Simulation summary

r2SCAN predicts that β-TiCu3(100) surface has a work function Φ of 4.64 eV.
r2SCAN gives wolfram(321) surface a work function Φ of 4.45 eV. Experimentally, it has a work function of 4.6 eV (bcc, single crystal, (321) face).
r²SCAN+rVV10 predicts that the (112) surface of CaPtIn2 [Cmcm] has a work function Φ of 3.94 eV.
r2SCAN gives Zr10Al3Sb3(10-10) surface [P-62m] a work function Φ of 4.21 eV.
r2SCAN gives the (101) surface of HfPtSi [Pnma] a work function Φ of 3.95 eV.
r²SCAN+rVV10 predicts that SrRhBi2(101) surface [Immm] has a work function Φ of 3.08 eV.
r2SCAN predicts that the (010) surface of Y5HfIr6 [Cmmm] has a work function Φ of 3.53 eV.
r2SCAN predicts that Ni6SiAs(112) surface [P4/mmm] (without spin polarization) has a work function Φ of 4.93 eV.
r2SCAN gives TbMn4Si2(061) surface [Cmmm] a work function Φ of 3.76 eV.
r2SCAN gives MnFeSi2(102) surface [P21] a work function Φ of 4.45 eV.
r2SCAN gives double perovskite La2CoIrO6(100) surface a work function Φ of 3.44 eV.
r²SCAN+rVV10 predicts that L10 MnGa(201) surface has a work function Φ of 4.36 eV.
r2SCAN predicts that the (10-12) surface of V2SiC [P63/mmc] has a work function Φ of 3.79 eV.
r²SCAN+rVV10 gives the (100) surface of RhPd3Bi8 [P2/m] a work function Φ of 4.31 eV.
r2SCAN predicts that Zr12Tl3Sn(111) surface [Pmmm] has a work function Φ of 3.68 eV.
r2SCAN predicts that HoRuSi2(111) surface [P21/m] has a work function Φ of 4.29 eV.
r2SCAN gives CaPb3(111) surface [Pm-3m] a work function Φ of 3.57 eV.
r2SCAN gives the (123) surface of Ta6Mo5Co [Immm] a work function Φ of 4.60 eV.
r2SCAN gives Y3ZrPd12(114) surface [P4/mmm] a work function Φ of 4.19 eV.
r²SCAN+rVV10 predicts that PtInGe(201) surface [P4/nmm] has a work function Φ of 4.48 eV.
r2SCAN predicts that YPd3Se4(310) surface [Pm-3n] has a work function Φ of 5.13 eV.
r2SCAN predicts that the (11-21) surface of AlB2-type YB2 [P6/mmm] has a work function Φ of 2.49 eV.
r2SCAN predicts that LiMg6(11-20) surface [P63/m] has a work function Φ of 3.50 eV.
r2SCAN gives Ba3IrN3(10-10) surface [P63/m] a work function Φ of 2.19 eV.